DFT results

compound, symmetry, method, result
CuSnF6, P-1, HSE06 hybrid DFT, calculated band gap 4.30 eV
InGa4P2As3, R3m, TASK, hole mass (harmonic mean over directions) 0.190 m_e
HfTaGe₄, C2/m, HSE06 hybrid DFT, volume 17.0 Å³ per atom
Bi₃GaO, Pm3̄m, DFT-LDA, energy of formation -0.15 eV per atom